Computed values

| Formula | Space group | System | Method | Remark | Surface energy γ [J/m^2] |
|---|---|---|---|---|---|
| tetragonal Rh$_{2}$HoP$_{2}$ | P4/nmm | (100)-oriented surface | DFT-r2SCAN | - | 1.14 |
| monoclinic Ir$_{5}$Mn | P2/m | (001)-oriented surface | r2SCAN+rVV10 | - | 2.58 |
| rhombohedral Mg$_{2}$SrBa$_{3}$Te$_{2}$O$_{12}$ | R3m | (10$\bar{1}$4)-oriented surface | DFT-r2SCAN | may be polar | 1.30 |
| hexagonal CrZnLa3S7 (10-10) surface | #173 | - | DFT-r2SCAN | - | 0.76 |
| tetragonal Sc$_{5}$Te$_{4}$ | I4/m | (310)-oriented surface | r2SCAN+rVV10 | - | 0.64 |
| tetragonal HgAg$_{2}$SiS$_{4}$ | I$\bar{4}$2m | (101)-oriented surface | DFT-r2SCAN | - | 0.32 |
| tetragonal Sc$_{5}$Se$_{4}$ | I4/m | (210)-oriented surface | DFT-r2SCAN | - | 0.63 |
| rhombohedral GdLaO$_{2}$ | R$\bar{3}$m | (10$\bar{1}$4)-oriented surface | DFT-r2SCAN | - | 0.94 |
| tetragonal In$_{2}$CdGeN$_{4}$ | I$\bar{4}$2m | (110)-oriented surface | r2SCAN+rVV10 | - | 1.80 |
| tetragonal ZrBaN$_{2}$ | P4/nmm | (001)-oriented surface | DFT-r2SCAN | - | 0.60 |
| ScHf3N | Pmn21 | (021) surface | DFT-r2SCAN | - | 1.89 |
| tetragonal MoTa$_{8}$ | I4/mmm | (310)-oriented surface | DFT-r2SCAN | - | 2.82 |